Computed values

According to PBEsol (partly with r²SCAN force constants) + T-matrix and Boltzmann transport, H replacing N in β-silicon nitride (H_N on the 2c site (3-fold axis), q = -2, relaxed to H_i beside V_N, phonon–carrier scattering neglected, 1e20 cm^-3, directional average) (remark: the same calculation in r2SCAN missed its lab check on dopants that give free carriers; the defect's scattering is probably a little low; this method makes the pure crystal's conductivity far too high; a defect's relative effect may be much too large; rough, as an atom is too loosely held to be harmonic) has a reduction of the lattice thermal conductivity at 300 K of 52 %.
According to r²SCAN + T-matrix and Boltzmann transport, interstitial Al in zincblende boron nitride (charge state +1, free-carrier scattering neglected, defect concentration 1 × 10²⁰ cm⁻³) (remark: this method missed its lab check on dopants that give free carriers; the defect's scattering is probably a little low) has a reduction of the lattice thermal conductivity at 300 K of 73 % and an added thermal resistivity at 300 K of 3.3 m K/kW.
According to PBEsol (partly with r²SCAN force constants) + T-matrix and Boltzmann transport, Pt replacing Al in α-aluminium oxide (q = -3, Pt relaxed off-site, no electron–phonon scattering, defect density 1e20 cm⁻³, isotropic average) (remark: the same calculation in r2SCAN missed its lab check on dopants that give free carriers; the defect's scattering is probably a little low; may not be converged in the phonon mesh) has a reduction of the lattice thermal conductivity at 300 K of 49 % and an added thermal resistivity at 300 K of 26 m K/kW.
At the HSE06 (partly with r²SCAN force constants) + T-matrix and Boltzmann transport level, Ta on C's site in 4H-SiC [P63mc] (4H polytype, quasi-cubic (k) C site, charge +2, 1 unpaired electron, Ta relaxed off the site, no free-carrier scattering, 1e20 defects/cm³, averaged over directions) (remark: the same calculation in r2SCAN missed its lab check on dopants that give free carriers; the defect's scattering is probably a little low; leaves out scattering by the defect's spin or reorientation; from a small supercell, whose images affect the defect strongly) shows a reduction of the lattice thermal conductivity at 300 K of 79 % and an added thermal resistivity at 300 K of 8.1 m K/kW.